Simulation summary

Q: What does TASK give for O interstitial near the amorphous Al<sub>2</sub>O<sub>3</sub>/amorphous InGaZn<sub>4</sub>O<sub>7</sub> interface (host a-Al<sub>2</sub>O<sub>3</sub>, depth from interface 1: 4.4 Å, bonded neighbors: 3 Al at q = +2, 4 Al at q = -2) (remark: one site in one model; one charge is only metastable; the glass itself may hold the carrier; includes a wider rearrangement of the stack; the defect moves or rebonds away from this site; not converged with the cell's size; its depth differs with its charge; the same calculation in HSE06 missed its lab check)?
A: The Fermi level above the amorphous InGaZn<sub>4</sub>O<sub>7</sub> VBM at which charge states +2 and +1 have equal formation energy is -0.73 eV.

Task: estimate the HISS result for O interstitial near the amorphous HfO<sub>2</sub>/amorphous InGaZn<sub>4</sub>O<sub>7</sub> interface (depth of 4.0 Å in amorphous InGaZn<sub>4</sub>O<sub>7</sub> from interface 2, 1 O neighbor(s) in charge state +2, 4 Zn neighbor(s) in charge state -2) (remark: one site in one model; the same calculation in HSE06 missed its lab check).
Answer: Fermi level above the amorphous InGaZn<sub>4</sub>O<sub>7</sub> VBM at which charge states 0 and -2 have equal formation energy 2.31 eV